Calculations on the (001) surface of CsLu2Cu3Se5 (space group Cmcm) with r2SCAN yield a specific surface energy of 0.35 J m-2.